Computed values

- CuGa5S8 (space group C2, no. 5): DFT (r2SCAN) largest longitudinal piezoelectric stress constant 0.10 C/m², piezoelectric coefficient d_33 maximized over crystal orientation 1.1 pC/N, largest shear piezoelectric modulus d 2.3 pC/N, abs(d_h) 0.2 pC/N, highest longitudinal piezoelectric coefficient g 13.7 mV m/N, largest electromechanical coupling k_t² 0.1 %
- Ag2SiTe3 (space group Cmc21): HSE06 with spin–orbit coupling intrinsic electrical conductivity divided by the relaxation time at 600 K 7.1e-05 ×10¹⁸ per Ω m s, intrinsic electrical conductivity divided by the relaxation time at 900 K 0.0058 ×10¹⁸ per Ω m s
- Ba2TiS4 (space group Pnma, no. 62), conduction electrons: HSE06 with spin–orbit coupling S at carrier concentration 1e+18 cm⁻³ and T = 600 K -563 μV K⁻¹, S at carrier concentration 1e+19 cm⁻³ and T = 600 K -366 μV K⁻¹, S at carrier concentration 1e+20 cm⁻³ and T = 600 K -186 μV K⁻¹, S at carrier concentration 1e+21 cm⁻³ and T = 600 K -80 μV K⁻¹
- CrTiTaO6 (space group P4_2nm, no. 102): r2SCAN+U (remark: without LO-TO splitting) ω_max(Γ) 845 1/cm
- xenotime-type LuAsO4: DFT (r2SCAN) E_hull 0.0 meV atom⁻¹, cohesion energy 5.67 eV/atom, crystal density 6.91 g/cm³
- B1 ZrC, positive charge carriers (holes): r2SCAN with spin–orbit coupling (remark: The undoped crystal's own electrons and holes change the coefficient by 10 μV/K or more up to 10²¹ per cm³ at 300 K, up to 10²¹ at 600 K and up to 10²¹ at 900 K, and the second set's often at heavier doping and lower temperature too. Those values, of which some even have their sign reversed, hang on the overlap, and on giving electrons and holes the same relaxation time. r2SCAN can close a real gap. HSE06 gives these bands no gap) maximum power factor per unit relaxation time (PF/τ) at 300 K 0.0087 ×10¹⁰ W/(m K² s), maximum power factor per unit relaxation time (PF/τ) at 600 K 0.057 ×10¹⁰ W/(m K² s), maximum power factor per unit relaxation time (PF/τ) at 900 K 0.48 ×10¹⁰ W/(m K² s)
- ordered Sr3.5Ca0.5PtO6 (space group R32, no. 155): DFT (r2SCAN) (remark: signs depend on the cell's orientation) r11 -0.40 pm/V, r41 0.07 pm/V
- ordered AgAlSe0.5S1.5 (space group C2, no. 5): DFT (r2SCAN) E_hull 3 meV atom⁻¹, cohesion energy 3.91 eV/atom, crystal density 4.19 g/cm³
- TlAlO2 (space group Fd-3m, no. 227), positive charge carriers (holes): r2SCAN with spin–orbit coupling S at carrier concentration 1e+18 cm⁻³ and T = 900 K 850 μV K⁻¹, S at carrier concentration 1e+19 cm⁻³ and T = 900 K 652 μV K⁻¹, S at carrier concentration 1e+20 cm⁻³ and T = 900 K 454 μV K⁻¹, S at carrier concentration 1e+21 cm⁻³ and T = 900 K 255 μV K⁻¹
- SrZnCoF6 (space group P-31c, no. 163): r2SCAN+U E_hull 21 meV atom⁻¹, crystal density 4.22 g/cm³
- BaCaGaF7 (space group P2/c), electrons: r2SCAN with spin–orbit coupling S at carrier concentration 1e+18 cm⁻³ and T = 300 K -429 μV K⁻¹, S at carrier concentration 1e+19 cm⁻³ and T = 300 K -238 μV K⁻¹, S at carrier concentration 1e+20 cm⁻³ and T = 300 K -79 μV K⁻¹
- KPrTe2 (space group R-3m): r2SCAN+rVV10 single-axis rms displacement u_rms (K, 0 K) 0.064 Å, single-axis rms displacement u_rms (Pr, 0 K) 0.039 Å, single-axis rms displacement u_rms (Te, 0 K) 0.041 Å